crystal  symmetry  system  theory  substitutional energy [eV]
Y3Al4Ge2  P31m, trigonal  point defect As_Ge, site fraction 1/6  r²SCAN  -0.46